DFT results

With TASK on r²SCAN+rVV10 geometries, we obtain for Cl-doped HfS2 (P3̅m1), 5.56% Cl_S, 1.7×10²¹ cm⁻³ (bulk layered structure, periodically repeated neutral impurities, r2SCAN+rVV10 lattice of the pure host, spin-orbit coupling not included) (remark: not checked against measurements) a theoretical band gap of the undoped host of 1.941 eV.